DFT results

[r2SCAN ΔSCF on r2SCAN+rVV10 geometries] (101) surface of α-cristobalite SiO2 with a single-silanol density of 4.9 nm⁻², O atom (bonded to C and Ta; one of 5 alike) of intact adsorbed Ta(OEt)5, areal coverage of 0.61 per square nanometer (remark: not checked against measurements): core-level O 1s binding-energy shift (relative to O bonded to C and Ta in gaseous Ta(OEt)5) = -0.16 eV, initial-state part of the O 1s shift (relative to O bonded to C and Ta in gaseous Ta(OEt)5) = 0.53 eV
[HISS] cadmium telluride (CdTe), Mo incorporated on the Cd sublattice (Mo_Cd), M_tot = 2 μ_B at q = +2, M_tot = 3 μ_B at q = +1 (remark: such barriers missed their lab check, and real ones can be far lower): Marcus-theory energy barrier to electron capture, initial charge +2 = 0.78 eV, classical hole trapping barrier from configuration-coordinate potential energy curves, defect charge +1 before capture = 0.00 eV, hole capture barrier from Marcus theory (initial charge state +1) = 0.00 eV
[r2SCAN+rVV10] AlN(10-10), with one NH2 on each top Al and one H on each top N, band of the bend of NH bonded to three Al (the 3rd highest in wavenumber of 4 such; 2 modes per cell) at the reacting site before the step N-H* + N-Hf(NH2)3* → (N)2Hf(NH2)2* + NH3 (earlier: HfCl4 binds at N-H and loses Cl as HCl, then NH3 replaces the grafted group's Cl with NH2, releasing HCl (three times)), 0.9 nm² cell: mean harmonic wavenumber weighted by IR intensity = 930 cm^-1, harmonic wavenumber after deuteration (H → D) = 745 cm^-1
[r2SCAN molecular dynamics] aluminum arsenide (AlAs) (F-43m), primary knock-on aluminum atom, E_PKA = 22.6 eV, one run, T = 0 K, 144 atoms, CN = 4 (As), initial velocity along [-1 -0.72 0.65], 11° off the PKA→bonded neighbor vector, impact parameter b = 0.5 Å to As 2.4 Å ahead: residual Al vacancy count = 0.00, residual As vacancy count = 1, final count of defect atoms (interstitials + shifted atoms + antisites) = 2, number of atoms relocated to another lattice site of their own species = 0.00, final PKA distance d_final from its starting site = 0.3 Å
[HSE06-D3(BJ)//r2SCAN+rVV10] (010) surface of YF3, reaction Y(OCH3)* + F* + Si(CH3)3(OCH3)(g) → Y(OCH3)2* + SiF(CH3)3(g) at a top Y atom (originally bonded to 8 F), lateral cell area of 1.66 nm² (remark: not checked against measurements): reaction energy for uptake of the ligand = -0.04 eV
[HSE06 hybrid DFT] near-interface In vacancy at HfO2 on In-terminated InAs(001), InAs side of interface 2 between the lower cation-terminated InAs(001) surface and HfO2, depth 1.0 Å, site bonded to 2 As and 2 O (remark: one site in one model; one charge is only metastable; the defect moves or rebonds away from this site; this method missed its lab check; includes rebonding): mass-weighted displacement ΔQ between charge states +3 and +1 = 18.6 amu^½ Å
[HSE06 hybrid DFT] monoclinic hafnia (P2_1/c), H–Ti defect pair (H_i–Ti_Hf), μ_tot(q = -1) = 0 μB, μ_tot(q = -2) = 1 μB, q = -2 in a metastable atomic configuration (remark: one charge is never the lowest (negative U); the pair isn't bound at some charges): mass-weighted displacement ΔQ between charge states -1 and -2 = 2.67 amu^½ Å, maximum atomic displacement between charge states -1 and -2 = 0.60 Å
[DFT (PBEsol)] bare Mo(110) surface, band of the antisymmetric N-H stretch of NH2 bonded to two Mo (one mode per cell) at the reacting site before the step NH2* → NH* + H* (earlier: NH2 is adsorbed alone), lateral cell size 1.1 nm² (remark: not checked against measurements): out-of-plane IR intensity per cell = 0.0 km/mol
[ωB97M-V/SMD//B3LYP-D4] aqueous cleavage of the Si-O bond of SiH(SiH3)2-OH (a cluster model of silicon) by F⁻, plus 3 explicit H2O, etchant conc. 1 M, proceeding associatively (remark: this method missed its lab check; rough, as its top isn't a saddle): log10 k (Eyring, per bond, k in s⁻¹, 25 °C, 1 M etchant) = -2.5, base-10 logarithm of the second-order rate constant per bond in L/(mol·s) from the Eyring equation at 25 °C and infinite dilution = -2.5
[LAK on r2SCAN geometries] non-crystalline Ga-Zn oxide of metal composition Ga:Zn = 1:1, Ga atom (bonded to 4 O; 2.36 Å from the defect) at interstitial H (charge -1; as a hydroxyl; nearest metals Ga at 2.4 Å, Zn at 2.5 Å, Zn at 2.5 Å, Ga at 2.8 Å and Ga at 3.0 Å) (remark: such values missed their lab check; a learned potential made the glass; metals trap two of the electrons): ⁷¹Ga quadrupole coupling C_Q (eQV_zz/h) = -19.6 MHz
[r2SCAN+rVV10] CF2 on GaAs(100)(2×2) terminated by As dimers carrying one H per dimer, adsorbed without dissociation, 0.78/nm² (remark: at best metastable, as a reacted form is lower in r2SCAN+rVV10; a bond of the surface opens): min. d(C–Ga), adsorbate C to surface Ga = 2.03 Å, min. d(C–As), adsorbate C to surface As = 2.01 Å, largest C-F bond length change upon adsorption = 0.096 Å
[RPBE//r2SCAN+rVV10] β-Si3N4(0001) with 6.0 NH2 and 6.0 NH per nm², etch step (*N)2(*NH)SiF + HF(g) + MeOH(g) → (*N)2SiF2···*NH2 + CH3OH(g) (HF adding across the Si-N back bond (to *NH), with MeOH as the proton's relay), 1.50 nm² cell (remark: r2SCAN+rVV10 missed its lab check on barriers; a higher saddle may lie on the way): barrier height ΔE‡ above the adsorbed pre-reaction complex = 1.46 eV, ΔE_TS vs. isolated reactants = 0.88 eV, E_a,rev (from adsorbed products) = 0.39 eV, overall activation energy (maximum energy rise from any state to any later state, desorption included) = 1.46 eV
[B3LYP-D4/C-PCM with no outer waters] aqueous [Cu(C9H6NO)(H2O)], distorted T-shaped, singlet, ligand bound by 1 phenolic O and 1 ring N; ligand, in any protonation state: 8-hydroxyquinolinate: r(Cu–N_ring) = 1.953 Å, r(Cu–O_phenolic) = 2.173 Å, Cu–OH2 bond length = 1.972 Å
[RPBE//rev-vdW-DF2] the reaction IrCp(CO)2* → Ir(CO)2* + (Cp)* on Ir(211) precovered with 7.7 NH per nm², 1.82 nm² cell (remark: the barrier may be too high, as the path starts above the reactants' lowest state): activation barrier relative to the adsorbed reactant = 0.66 eV, transition-state energy relative to the gas-phase reactant = 0.48 eV
[ωB97M-V/SMD//B3LYP-D4] the aqueous cleavage of the Ga-As bond of GaCl2(H2O)-AsH2 (a cluster model of GaAs) by HBr, 3 further explicit waters, etchant at 1 mol/L, its parts already together, a path on which the metal first binds the new group (remark: this method missed its lab check; the change with temperature is unreliable; the metal has fewer neighbors than in many solids, so may react far more easily than its film; the metal may hold too few waters; ωB97M-V's barriers on metals are below measured ones): ΔG‡(80 °C, largest rise from reactants or any earlier minimum) = 48.5 kJ mol⁻¹, base-10 logarithm of the per-bond Eyring rate in s⁻¹ at 80 °C and a pre-associated etchant concentration of 1 mol L⁻¹ = 5.7
[HSE06 hybrid DFT] interstitial Cl in amorphous In-Ga-Zn oxide (In:Ga:Zn = 2:1:1), at a site where it rests at charge -1 as a chloride ion, with Cl bonded to Zn at 2.30 Å, In at 2.74 Å, In at 2.85 Å, Fermi level at the conduction band minimum, against ½Cl2 (remark: a learned potential made the glass; not checked against measurements; one site in one model; includes a lasting rearrangement of the glass): energy required to form the defect in charge state -1 = -1.31 eV
[ωB97M-V//ωB97X-D3(BJ)] gas-phase dissociation SbCl2(NEt2)⁺ → SbCl(NEt2) + Cl⁺ (remark: not checked against measurements; the ion is at best metastable): 0 K dissociation energy = 8.52 eV
[r2SCAN+rVV10 on rescaled rev-vdW-DF2 geometries] Rh_Cu defect 4.1 Å below the Cu(111) surface (remark: the same calculation in rev-vdW-DF2 missed its lab check on pure metals): substitution energy of Rh for Cu relative to bulk Rh and bulk Cu = -0.09 eV
[r2SCAN with HSE06 band edges] zinc-blende ZnS (F-43m), interstitial Ta, in the growth that favours it most, with chemical potentials relative to the elements of -0.25 eV for Ta (remark: a lower state may be missing; not checked against measurements): formation energy at the VBM for charge state +2 = 1.05 eV, formation energy at the VBM for charge state +1 = 3.27 eV, formation energy at the VBM for charge state 0 = 6.29 eV, formation energy at the VBM for charge state -1 = 9.21 eV, formation energy ΔE_f with the Fermi level at the center of the bandgap = 4.43 eV
[ωB97M-V//ωB97X-D3(BJ)] gas-phase dissociation TeMe(NiPr2) → Te(NiPr2) + CH3 (remark: not checked against measurements): 0 K bond dissociation energy = 2.05 eV
[r2SCAN meta-GGA] ordered Hf0.5Zr0.5O2 (Pc), Si incorporated on the Hf sublattice (Si_Hf), polar orthorhombic phase, Hf and Zr in alternate (001) planes, charge -1, C1 symmetry, atom: the defect's Si, with 3 O as neighbours: highest local vibrational mode (LVM) frequency with only this atom allowed to move = 546 cm^-1, Einstein wavenumber along the intermediate principal axis (all other atoms fixed) = 499 cm^-1, ν̃_E (softest axis, all other atoms fixed) = 423 cm^-1
[optB86b-vdW on r2SCAN geometries] nickel disilicide (NiSi2) (Fm-3m), Fe incorporated on the Ni sublattice (Fe_Ni), rich limits from the elemental reference phases or the onset of spontaneous vacancy formation, neglecting secondary compound phases (remark: not checked against measurements): heat of solution of bulk iron at the Ni-rich limit = -0.69 eV, heat of solution of bulk iron at the Si-rich limit = -1.67 eV
[HSE06 on r2SCAN geometries] non-crystalline Ga-Zn oxide of metal composition Ga:Zn = 1:2, O atom (bonded to 1 Ga and 3 Zn; 2.85 Å from the defect) at an O vacancy holding one H (charge +1; as H on metal; the missing O was bonded to 1 Ga and 3 Zn; nearest metals Ga at 1.8 Å, Zn at 2.0 Å, Zn at 2.3 Å, Zn at 3.1 Å and Ga at 3.4 Å) (remark: such values missed their lab check; a learned potential made the glass; includes a lasting rearrangement of the glass; the sign means little, as η is near 1): C_Q (e²qQ/h) of ¹⁷O = -3.23 MHz
[r2SCAN molecular dynamics] gallium(III) phosphide (GaP) (F-43m), primary knock-on phosphorus atom, PKA coordinated by 4 Ga, 144-atom supercell, 0 K, recoil direction [0.32 -0.48 1], 26° from the direction to a bonded neighbor, impact parameter 1.0 Å with the Ga atom 2.1 Å ahead (remark: may be off, as a trajectory didn't conserve energy well): max. KE of any other atom (E_PKA = 39.1 eV) = 10.5 eV